When AuCl3 in P21/c, monoclinic (+2.25% biaxial strain in the (001) plane, other dimensions held) is calculated with rMS-RPBEl, the onset of the high-absorption region (α ≥ 10/μm) is 1.999 eV, the R(589 nm) is 25.66 %, the real refractive index (589 nm) is 2.835, the extinction coefficient κ (λ = 589 nm) is 0.741, the real refractive index (193 nm) is 1.590 and the extinction coefficient κ (λ = 193 nm) is 0.435.
We ran PBEsol on C40 VSi2 in P6222, hexagonal (+0.5% biaxial strain in the (11-20) plane) and found that its N(E) within ~0.2 eV of E_F is 0.595 states/eV per atom, its E_strained − E_unstrained is 0.961 meV per atom and its direction-averaged in-plane stress σ_ip (positive for tension) is 2.378 GPa.
We ran SCAN on Sc2In3YN6 in P3m1 (remark: doubtful: it includes the strain energy of another functional's geometry) and found that its E_form is -1.01 eV per atom.
When RhBaO6I in P312, trigonal is calculated with PBEsol (remark: doubtful: two programs disagree under PBEsol), the harmonic mean of the directional hole effective masses is 2.343 m_0.
When TiSn2Se3Te3 in Cm, monoclinic is calculated with r²SCAN+rVV10, the mean atomic volume is 28.4 Å³ per atom.
When CuBa2O3 in Immm, orthorhombic (-1.2% uniaxial strain along [010]) is calculated with SCAN+rVV10, the N(E) within ~0.2 eV of E_F is 0.115 states/eV per atom.
We ran BLYP on Mg3MoN4 in Pmn21 (-0.75% biaxial strain in the (010) plane) and found that its calculated band gap is 3.15 eV.
We ran PBEsol on Bi2SnHf6 in P-62c, hexagonal and found that its N(E) within ~0.4 eV of E_F is 0.694 states/eV per atom, its isotropic shear modulus μ (Hill approximation) is 25.18 GPa, its Young's modulus (Voigt–Reuss–Hill average) is 70.55 GPa, its highest zone-center phonon frequency of the computed cell is 208.6 1/cm, its Poisson's ratio (Hill) is 0.401 and its polycrystalline longitudinal elastic wave velocity v_l is 3.381 km s⁻¹.
As measured, I (Cmce) has a band gap of 1.3 eV. We ran PBEsol+D3(BJ) on orthorhombic I in Cmce, orthorhombic and found that its calculated band gap is 0.66 eV.
We ran HSE06 on Ni5Co in P4/mmm, tetragonal and found that its calculated band gap is 0.00 eV.
When Mo2Pd3Au3 in Pmmn is calculated with PBEsol, the mean atomic volume is 15.5 Å³ per atom.
We ran HSE06+BSE on GaAuNa2F6 in C2/m, monoclinic (-1% biaxial strain in the (100) plane) and found that its E_b^exc of the direct-exciton ground state is 3.119 eV.
We ran PBEsol on Ti5ZrO8 in Cmmm, orthorhombic and found that its N(E) within ~0.4 eV of E_F is 0.385 states/eV per atom.
Measurements on unstrained GaN (zincblende, F-43m) find a density of 6.095 g/cm³. We ran HSE06 on zinc blende GaN in F-43m, cubic (+0.8% uniaxial strain along [110]) and found that its crystal density is 6.090 g/cm^3, its nearest-neighbor distance averaged over all atoms is 1.948 Å, its shortest N–neighbor distance in the first coordination shell is 1.948 Å, its maximum distance from N to its first-shell neighbors is 1.952 Å and its mean transverse normal strain is -0.196 %.
We ran PET-OMAD-S (machine-learned potential) on NbCu3S4 in I-42m, tetragonal and found that its isotropic shear modulus μ (Hill approximation) is 16.60 GPa, its Young's modulus (Voigt–Reuss–Hill average) is 46.98 GPa, its elastic tensor component C11 is 106.9 GPa, its elastic tensor component C12 is 86.32 GPa, its elastic tensor component C13 is 83.45 GPa and its elastic tensor component C33 is 107.0 GPa.
When C7H8S in P21, monoclinic is calculated with LDA, the electron effective mass m* is 1.85 m_0.
We ran r²SCAN on GaAlIn8As10 in Cm, monoclinic (+1% uniaxial strain along [010]) and found that its maximum distance from As to its first-shell neighbors is 2.657 Å and its mean transverse normal strain is -0.270 %.
We ran PET-MAD-S 1.6+D3(BJ) (machine-learned potential) on Cu2TeI6 in R-3, rhombohedral (remark: without LO-TO splitting) and found that its highest optical phonon frequency at Γ is 186 1/cm.
When LiMgCu12Al2 in Imm2 (+0.8% biaxial strain in the (010) plane) is calculated with r²SCAN, the maximum distance from Li to its first-shell neighbors is 2.604 Å and the strain perpendicular to the (010) plane is -0.418 %.
When Pt4NbSe8Te2 in P3m1, trigonal (+1.6% biaxial strain in the (0001) plane) is calculated with rVV10, the mean atomic volume is 23.4 Å³ per atom.
We ran HSEsol on Bi3SnGaZn in Imm2, orthorhombic (+4.5% shear strain between [001] and [100]) and found that its N(E) within ~0.2 eV of E_F is 0.084 states/eV per atom.
When InCoMn2 in F-43m, cubic (-1.2% biaxial strain in the (001) plane) is calculated with PBEsol+DMFT, the maximum long-time d-shell magnetic moment in the paramagnetic phase is 3.243 Bohr magnetons and the maximum instantaneous local moment of a d shell is 3.472 Bohr magnetons.
When MoTi3Si4 in Pmmm, orthorhombic (-3% biaxial strain in the (001) plane) is calculated with r²SCAN, the lattice parameter a is 3.416 Å, the length of lattice vector b is 4.220 Å, the unit cell dimension c is 7.762 Å, the crystal density is 5.221 g/cm^3, the nearest-neighbor distance averaged over all atoms is 2.583 Å and the shortest Ti–neighbor distance in the first coordination shell is 2.580 Å.
We ran AM05 on beta-WB in Cmcm (+1.6% uniaxial strain along [010], other dimensions held) and found that its N(E) within ~0.2 eV of E_F is 0.416 states/eV per atom and its average electron speed at the Fermi level is 6.442 10⁵ m/s.